Computed values

BiPd2La5 in I4/mcm
functional: r2SCAN
average volume per atom: 30.5 A^3/atom